[vdW-DF-C09] PtSeTe (space group P3̄m1, No. 164), sheet, 1L: electron affinity (EA) = 4.98 eV
[r²SCAN] (100) melilite-type Be₂Y₂SiO₇ surface, slab thickness = 7.3 Å: ionization potential = 5.93 eV
[PBEsol] (101) Mg₂Zr₂Zn surface (space group I4/mmm, No. 139), slab thickness = 9.3 Å: density of electronic states g(E) within roughly 0.2 eV on either side of the Fermi level = 0.960 states/eV per atom
[vdW-DF-cx] (110) MgPtAs surface (space group F4̄3m, No. 216), slab thickness = 12.8 Å: E_vac − EF = 4.32 eV